Calculated properties

We ran rev-vdW-DF2 on a bilayer of GaSe-type GaInS2 (S-In-Ga-S from the bottom) on GaSe in AbbA BccB stacking (sites lettered from the bottom, anions in capitals, strained to a common lattice) (remark: not checked against measurements) and found that its VBM relative to the vacuum level above is -5.670 eV and its conduction band edge Ec relative to the vacuum level on the upper side is -4.615 eV.
We ran ωB97M-V with measured sublimation enthalpies and rev-vdW-DF2's formation energy of the solid on the reaction 3 Al(CH3CH(CH2)CH3)3(g) + 2 NiCp(NO)(g) → Ni2Al3(s) + 2 CpH(g) + 9 CH3C(CH2)CH3(g) + 7/2 H2(g) + 2 NO(g) (remark: this method missed its lab check) and found that its ΔrH(298 K) is 2.04 eV.
When a shorted capacitor of polar (Pca21) Hf0.5Zr0.5O2 (001) between Mo(110) electrodes (8 cation planes thick, ordered alloy, bcc Mo strained to fit the film, single domain, polarization counted from cubic fluorite, with Si in place of all the outermost cations at its top interface, polarized away from the top interface) is calculated with r2SCAN+rVV10 (remark: not checked against measurements), the internal electric field along the film normal (positive along the polarization) is -1.4 MV/cm.
We ran RPBE//rev-vdW-DF2 on H2* on Mo(110) at an acac precoverage of 2.3 nm⁻² (1.75 nm² cell, acac: acetylacetonate) (remark: the same calculation in rev-vdW-DF2 missed its lab check on clean surfaces; the layer has a lower arrangement that the search missed) and found that its binding energy to the surface (negative if bound) is -0.07 eV.
When gaseous SnMe3(NEt2) (name: (diethylamido)trimethyltin) is calculated with binary-encounter-Bethe (BEB) theory on G0W0 levels//ωB97X-D3(BJ) (remark: not checked against measurements), the energy of the electron-impact ionisation cross-section maximum is 70 eV.
We ran HSE06 on a Mo-for-Al substitution (Mo_Al) in tetragonal AlGaSb2 (No. 115) (an ordered alloy) (remark: spin-orbit coupling matters here, and is left out; less sure for a partly filled d or f shell) and found that its (0/+) level relative to the valence band maximum is 0.49 eV, its (0/+) level's depth below the conduction band minimum is 0.60 eV, its (-/0) level relative to the valence band maximum is 0.90 eV and its (-/0) level's depth below the conduction band minimum is 0.19 eV.
We ran HSE06 on V_N defect in the interface region of Al2O3 on Al0.25Ga0.75N(0001) (6.1 Å into the Al0.25Ga0.75N from interface 2, the N face, (000-1), of Al0.25Ga0.75N against Al2O3, at a site bonded to 4 Ga) (remark: one site in one model) and found that its total spin magnetic moment (q = +3) is 0.00 Bohr magnetons and its shortest Ga-Ga distance across the vacancy in charge state +3 is 3.91 angstrom.
We ran rev-vdW-DF2//r2SCAN+rVV10 on the reaction PH2* + H* → PH* + H2(g) (elimination from an adsorbed fragment; the group's H leaves with the other site's H) at two bonded surface atoms (Ge-PH2 and Ge-H) on otherwise hydrogen-covered germanium (110) surface (1.36 nm² cell) (remark: not checked against measurements; the path's product lies well above the lowest) and found that its reverse barrier height with respect to the products in their adsorbed state is -0.06 eV.
When the recoil ejection of AlF from the surface of initially bare Al(110), then modified (added F: 13.3 per nm²) (kick along the outward normal to the group AlF as a whole with ligands that it shared with its neighbours, which has 1 Al-Al, 5 Al-F and 1 F-Al bonds to the surface and whose Al lies 2.37 Å below the highest atom, 0.90 nm² cell at 0 K, one trajectory after a recoil of 12.36 eV) is calculated with r2SCAN molecular dynamics, the Δr_max of the slab atoms as the ejected AlF comes clear is 3.37 angstrom.
We ran rev-vdW-DF2 with HSE06 band edges on Zn on Sb's site in BiSbTe3 (P2/m) (an ordered alloy, with the pure elements as reservoirs) (remark: an unsure finite-size correction; not checked against measurements) and found that its defect formation energy at mid-gap is -0.12 eV and its favoured charge state with the Fermi energy at the middle of the band gap is -1 e.
We ran r2SCAN+rVV10 on the reaction WF6 → WF5* + F* (dissociative adsorption) on bare amorphous InGaZnO4 (1.16 nm² cell) (remark: one patch of a glass that a learned potential made; other bonds change too) and found that its zero-point correction to the activation barrier (from the start of the path) is -0.02 eV, its change in zero-point energy from the separated reactants to the transition state is 0.03 eV and its zero-point correction to the overall reaction energy from separated reactants to product is 0.02 eV.
We ran RPBE//rev-vdW-DF2 on the reaction Ir(EtCp)(chd)* + O* → Ir(cyclo[C(CHCH3)CHCHCHCH])(chd)* + OH* on Ir(111) precovered with 7.4 O per nm² (1.61 nm² cell, chd: 1,3-cyclohexadiene) (remark: includes a transfer of charge that depends on the cell, and is probably overstated; an adsorbed state may be short-lived) and found that its Ea relative to separately adsorbed reactants is 0.87 eV.
We ran r²SCAN on an O atom (bonded to 1 In and 2 Ga; 2.97 Å from the defect) at interstitial H (charge -1; as H on metal; nearest metals Ga at 1.5 Å, In at 2.2 Å, Ga at 2.7 Å, Ga at 3.1 Å and Ga at 3.2 Å) in amorphous oxide of In and Ga in the atomic ratio 1:5 (remark: not checked against measurements; a learned potential made the glass; usually not the lowest form at this charge; without the cell's charged background, about 0.2 eV higher per unit of positive charge; with the core hole its sign may differ) and found that its initial-state oxygen 1s core-electron binding energy minus its mean value in the film without defects is 0.34 eV and its initial-state contribution to the O 1s binding energy shift, referenced to the same atom with no defect present is 0.00 eV.
When the reaction TiI4* + Al* → TiI3* + AlI* on Al-terminated Al3Ti(110) precovered with 17.1 Al per nm² (1.4 nm² cell) is calculated with harmonic transition-state theory on RPBE//rev-vdW-DF2 (remark: an adsorbed state may be short-lived; it may split as it lands; the surface itself rearranges; the layer rearranges into a higher form than its reference, and a lower one may exist; only an estimate, as no saddle converged; may be too fast, as any rise to the separated fragments isn't counted), the base-10 logarithm of the per-site forward rate constant in s⁻¹ at 200 °C and unit coverages is 12.9, the base-10 logarithm of the per-site forward rate constant in s⁻¹ at 300 °C and unit coverages is 12.9 and the base-10 logarithm of the per-site forward rate constant in s⁻¹ at 400 °C and unit coverages is 12.8.
We ran HSE06 ΔSCF on r2SCAN+rVV10 geometries on a C atom (in C5H9O2; bonded to 3 H and C; one of 2 alike) of reacted acetylacetone (enol) (turned into C5H9O2 (with H from the slab, on Si)) on α-cristobalite SiO2(101) with surface Si-H at 4.9 per square nanometre (coverage 0.61 per nm²) (remark: not checked against measurements; other products may be lower) and found that its core-level C 1s binding-energy shift relative to C bonded to 3 H and C in gaseous Hacac, a mean over 2 such atoms is -1.06 eV.
When an F atom (in F5W; bonded to W; F-W 1.83 Å; one of 3 alike) of the adsorbed product of the step WF6 → WF5* + F* on bare wurtzite ZnO(10-10) (coverage 0.75 per nm²) is calculated with HSE06 ΔSCF on r2SCAN+rVV10 geometries (remark: not checked against measurements; the product may have lower forms; less sure, as electrons probably drifted into a level that the hole pulls down), the F 1s XPS chemical shift referenced to the F atom bonded to W in the free WF6 molecule is -2.26 eV.